DFT results

rSCAN predicts that Ag2BrCl (P4/mmm, No. 123) (remark: doubtful: it includes the strain energy of another functional's geometry) has a mixing enthalpy with respect to Fm-3m AgCl and Fm-3m AgBr of 5.502 meV per atom.

optB88-vdW gives Ag4BrCl3 (Pm-3m, No. 221) a mixing enthalpy with respect to Fm-3m AgCl and Fm-3m AgBr of 5.750 meV per atom.